Simulation summary

Ag$_2$ZnSiS$_4$ (I-4) by mTASK => hole effective mass (harmonic mean over directions) 1.019 mₑ
monoclinic hafnium dioxide, biaxial ε$_∥$ = -1.5%, (001) plane by mBJ (remark: doubtful) => hole effective mass (harmonic mean over directions) 2.815 mₑ